Calculated properties

With SevenNet-0+D3(BJ) (machine-learned potential), we obtain for monoclinic Ca₂In₄S₅O₃ in Cm a volume per atom of 19.3 Å^3/atom.
Calculations on orthorhombic NaLiCa₂AsP in Pmm2 (superlattice, 1/1 stacking) with PET-OMat-S (machine-learned potential) yield a shear modulus (VRH average) of 18.00 GPa, an isotropic Young's modulus in the Voigt–Reuss–Hill (VRH) scheme of 46.16 GPa, a highest Γ-point phonon frequency of the simulation cell of 300.9 1/cm, an isotropic Poisson ratio (VRH) of 0.282, a polycrystalline P-wave velocity of 5.019 km s⁻¹ and a transverse wave speed cT in a polycrystalline solid of 2.766 km s⁻¹.
Calculations on rhombohedral CaInSI in R3m with rVV10 yield a volume per atom of 31.9 Å^3/atom.
Calculations on orthorhombic Nb₅Pt in Cmmm with GGA-PBEsol yield a density of states N(E) averaged over approximately EF ± 0.2 eV of 0.783 states/eV per atom, a shear modulus (VRH average) of 74.71 GPa, an isotropic Young's modulus in the Voigt–Reuss–Hill (VRH) scheme of 200.1 GPa, an isotropic Poisson ratio (VRH) of 0.339, a polycrystalline P-wave velocity of 5.341 km s⁻¹ and a transverse wave speed cT in a polycrystalline solid of 2.637 km s⁻¹.
With r²SCAN, we obtain for cubic Cu₄AlSn in F4̄3m an intraband plasma frequency ωp (isotropic average) of 6.338 eV and a (ρλ)_avg over directions of 12.30 10⁻¹⁶ Ω m².
Calculations on rhombohedral Ti₃MoC₄ in R3̄m with HSE yield a B0 of 303 GPa.
Calculations on monoclinic CdZn₃SeS₂Te in Cm with r2SCANh yield a volume per atom of 23.9 Å^3/atom.
Calculations on MoRuRhSi in I4/mmm with GGA-PBEsol yield a ΔEf of -0.49 eV per atom.
With GGA-PBEsol, we obtain for orthorhombic GeTiO₄ in Cmmm (using the GeSiO₄ cell parameters) (remark: without LO-TO splitting) a highest optical phonon frequency at Γ of 1000 1/cm.
With GGA-PBEsol, we obtain for Ge2SSe3 in P-1 a density of states N(E) averaged over approximately EF ± 0.4 eV of 0.368 states/eV per atom.
With r2SCAN+D3(BJ), we obtain for monoclinic InSbSeTe₂ in C2/m ([010] axis strained uniaxially by +2%) an E(ε) − E(0) of 2.077 meV per atom and a uniaxial stress (tension positive) of 1.086 GPa.
With HSE, we obtain for Ga2TeS in R3m a density of states N(E) averaged over approximately EF ± 0.2 eV of 0.172 states/eV per atom and a mean magnitude of the group velocity on the Fermi surface of 7.705 10⁵ m/s.
With r²SCAN, we obtain for tetragonal Ca₂OTe in I4̄2d an electron band mass of 0.28 m_0.
With GGA-PBEsol, we obtain for monoclinic NbV₃Pd₈ in C2/m a volume per atom of 14.2 Å^3/atom.
Calculations on wurtzite ZnS (-1% (101̄0) biaxial strain) with r²SCAN yield a c of 6.182 angstrom, a mass density of 4.183 g/cc, an average nearest-neighbour interatomic distance of 2.324 angstrom, a shortest Zn nearest-neighbour distance of 2.324 angstrom, a longest Zn–neighbour distance in the first coordination sphere of 2.328 angstrom and an ε⊥ (normal to the (101̄0) plane) of 0.832 %. Experiment gives unstrained ZnS (wurtzite 2H, P63mc) a density of 4.09 g/cm³ (X-ray density). Experiment gives unstrained ZnS (wurtzite, P63mc) a = 3.82, c = 6.238 Å.
With GGA-PBEsol, we obtain for Cu2CoI4 in I-42m a total magnetic moment per atom of 0.00 μB/atom.